{"compound": "wurtzite AlN", "system": "O interstitial, neutral", "method": "DFT-HSE06", "distance from O to N (the nearest N) [Å]": 1.45, "stretching force constant between O and N (the nearest N) [eV/Å²]": 26.7, "distance from O to Al (the nearest Al) [Å]": 1.74, "stretching force constant between O and Al (the nearest Al) [eV/Å²]": 17.4, "distance from O to Al (the 2nd nearest Al) [Å]": 1.83, "stretching force constant between O and Al (the 2nd nearest Al) [eV/Å²]": 9.9}
{"compound": "zinc blende InP", "system": "N–O defect pair (N_P–O_P), charge 0, Cs symmetry", "method": "DFT-r2SCAN", "mean distance from O to 3 In neighbours (for the defect's O, 64-site cell, one k-point) [Å]": 2.208, "mean distance from N to 4 In neighbours (for the defect's N, 64-site cell, one k-point) [Å]": 2.247, "net spin moment [μB]": 1}
{"compound": "H2O on α-cristobalite SiO2 (101) with 4.9 Cl per square nanometre", "system": "coverage 0.61 per nm², intact", "method": "r2SCAN+rVV10", "deformation energy of the surface [eV]": 0.05, "deformation energy of the adsorbate [eV]": 0.01, "interaction energy of the deformed adsorbate and surface [eV]": -0.35, "nonlocal dispersion term of the adsorption energy [eV]": -0.12, "zero-point energy change on adsorption [eV]": 0.05, "highest harmonic wavenumber of the adsorbate [cm-1]": 3886}
{"compound": "SiO2 layer on the (111) surface of silicon", "system": "Si atom (bonded to 1 H at 1.48 Å, 2 O at 1.64 to 1.65 Å and 1 Si at 2.34 Å; 1.4 Å into the amorphous SiO2 from the interface) in a stack", "method": "r2SCAN ΔSCF on HSE06 geometries", "remark": "atoms' shifts narrowly missed their lab check; one small model of the interface; the frozen core made Si's shifts 12% too large in test molecules; includes this model's interface dipole", "core-level Si 2p binding-energy shift (relative to the mean line inside the Si) [eV]": 2.16}
{"compound": "gaseous VBr⁻", "system": "quartet, anion of: vanadium monobromide", "method": "PBE0-D3(BJ)//ωB97X-D3(BJ)", "remark": "a ground state's spin is unsure", "electronic energy of the sextet relative to the quartet [eV]": -0.03}
{"compound": "Si(100)-(2×1) slab with one NH2 at the same end of every dimer in a row and one H at the opposite end", "system": "In atom (bonded to 3 C, and to N of the surface) of intact adsorbed InMe3, coverage 0.85 per nm²", "method": "PBEsol ΔSCF on r2SCAN+rVV10 geometries", "remark": "not checked against measurements", "core-level In 3d5/2 binding-energy shift (relative to In bonded to 3 C in gaseous InMe3) [eV]": -2.71}
{"compound": "Ru2P", "space_group": "Pnma, No. 62", "method": "RPBE//rev-vdW-DF2", "remark": "not checked against measurements; has imaginary modes", "formation energy (from solid Ru and black phosphorus) [eV/atom]": -0.4}
{"compound": "reaction HF + Si(OH)3(N(SiH3)2) → SiF(OH)3 + SiH3(NHSiH3) in aqueous solution", "system": "undissociated molecules at 1 mol/L in pure water, no explicit solvent", "method": "PBE0-D3(BJ)/SMD//B3LYP-D4", "remark": "checked against only a few measurements; the continuum hydrates HF too weakly", "Gibbs energy of reaction at 25 °C [kJ/mol]": -70.1}
{"compound": "dissociation of adsorbed SiH2N(CH3)2 into adsorbed N(CH3)2 and SiH2 on the Si-terminated Mo3Si(110) surface", "method": "optB88-vdW//rev-vdW-DF2", "remark": "not checked against measurements", "reaction energy (each species adsorbed separately) [eV]": 0.29}
{"compound": "gaseous SiMe3(NC4H8)", "system": "name: trimethyl(pyrrolidino)silane", "method": "ωB97M-V//ωB97X-D3(BJ)", "N 2p share of the orbital emptied by vertical ionization [%]": 68, "H 1s share of the orbital emptied by vertical ionization [%]": 15, "C 2p share of the orbital emptied by vertical ionization [%]": 12, "root-mean-square radius of the orbital emptied by vertical ionization [Å]": 1.6}
{"compound": "Al3Sc", "space_group": "Pm-3m", "system": "Pd on Sc's site at the coherent twin boundary on (111), a mirror twin", "method": "r2SCAN (VASP)", "remark": "not checked against measurements; the reference site may not be converged; a lower structure may be missing", "segregation energy (on the site nearest the fault plane, negative if bound) [eV]": -0.087, "segregation energy (on the lowest site near the fault, negative if bound) [eV]": -0.210, "change in the fault energy per 1% of sites (of the Sc sites, estimated for a dilute random solution) [mJ/m²]": -2.6}
{"compound": "a-HfO2 with an OH site density of 6.7 sites/nm²", "system": "reaction O-H* + Hf(MeCp)2Me(OMe) → O-Hf(MeCp)2Me* + MeOH (Hf(MeCp)2Me(OMe) = methoxo(methyl)bis(methylcyclopentadienyl)hafnium) at a full inhibitor layer of (dimethylamino)trimethylsilane (bound by SiMe3(NMe2) + H* → SiC3H9* + C2H7N; 2.5 per nm²), less one molecule per cell,, 1.19 nm² cell", "method": "rev-vdW-DF2//r2SCAN+rVV10", "remark": "not checked against measurements; one patch of a glass that a learned potential made", "transition-state energy (relative to the separated reactants) [eV]": 0.64, "activation barrier (from the adsorbed state) [eV]": 1.60, "shift of the transition-state energy by the inhibitor (inhibited less uninhibited surface, each at its best site) [eV]": 1.13, "reaction energy (from the separated reactants to the adsorbed products) [eV]": -0.37, "reaction energy (from the separated reactants to the separated products) [eV]": 0.33}
{"compound": "A-type La2O3", "system": "Zn on the La site, net spin 2 μB at charge +1 and 1 μB at charge 0", "method": "DFT-r2SCAN", "remark": "the same atoms are lower as another defect; from an extrapolated curve; such values missed their lab check", "relaxation energy (charge +1, from the geometry of charge 0) [eV]": 0.81}
{"compound": "gas-phase HSCH2CH2SH fragmentation yielding CH2CH2SH and SH", "system": "parent molecule: 1,2-ethanedithiol", "method": "r2SCAN-D4//ωB97X-D3(BJ)", "remark": "not checked against measurements", "bond dissociation energy at 0 K [eV]": 2.88}
{"compound": "BCl adsorbed on B-precovered Ru(0001) with 23.6 B atoms per nm²", "system": "1.02 nm² cell", "method": "r2SCAN+rVV10//rev-vdW-DF2", "remark": "the same calculation in rev-vdW-DF2 missed its lab check on clean surfaces; the surface itself rearranges; the layer has a lower arrangement that the search missed; the search may have missed a lower arrangement of the layer", "formation energy (against BH3(g), HCl(g) and H2(g)) [eV]": -2.64, "change in adsorption energy from the clean surface (positive if weaker) [eV]": 0.06}
{"compound": "amorphous Si3N4 with 4.3 NH2 and 4.3 NH per nm²", "system": "reaction N-H* + Mo(NMe2)4 → N-Mo(NMe2)3* + HNMe2 (Mo(NMe2)4 = tetrakis(dimethylamido)molybdenum) at a full inhibitor layer of acetic acid (bound by AcOH + NH2* → C2H3O2* + NH3; 4.3 per nm²), 1.16 nm² cell", "method": "optB88-vdW//r2SCAN+rVV10", "remark": "not checked against measurements; its edge-sharing tetrahedra may be unusually reactive; one patch of a glass that a learned potential made; the slab has a lower form", "transition-state energy (relative to the separated reactants) [eV]": 1.04, "activation barrier (from the adsorbed state) [eV]": 1.98, "shift of the transition-state energy by the inhibitor (inhibited less uninhibited surface, each at its best site) [eV]": 1.31}